DFT results

According to hybrid DFT (HSE06), a Si dangling bond (backed by three C) with added OH near the interface of SiO2 on the polar faces of 4H-SiC (at a depth of 0.8 Å in 4H-SiC, measured from interface 1 between its Si face (0001) and SiO₂) (remark: one site in one model; shallow levels aren't counted; a lower structure may be missing) has a stable charge state across the 4H-SiC band gap of 0.00 e.